Computed values

At the r2SCAN+rVV10 level, C10H10BrNO3S [P-1] shows a C–H nearest-neighbor distance of 1.08 angstrom, a C–O nearest-neighbor distance of 1.22 angstrom, a nearest-neighbour spacing d(C–C) of 1.38 angstrom, a C–N nearest-neighbor distance of 1.40 angstrom, an O–S nearest-neighbor distance of 1.44 angstrom and a C–Br nearest-neighbor distance of 1.90 angstrom.
At the r2SCAN meta-GGA level, RbMnBeAs2 [I-4m2] shows a Be–As nearest-neighbor distance of 2.43 angstrom, a Mn–As nearest-neighbor distance of 2.43 angstrom and a Rb–As nearest-neighbor distance of 3.59 angstrom.
According to r2SCAN meta-GGA, InPt4Sc2Ge [Amm2, no. 38] has a Pt–Ge nearest-neighbor distance of 2.58 angstrom, a Pt–In nearest-neighbor distance of 2.67 angstrom and a Sc–Pt nearest-neighbor distance of 2.80 angstrom.
At the r2SCAN meta-GGA level, SnPdSr2O6 [P2_1/c, no. 14] shows a Pd–O nearest-neighbor distance of 2.02 angstrom, a Sn–O nearest-neighbor distance of 2.05 angstrom and a Sr–O nearest-neighbor distance of 2.48 angstrom.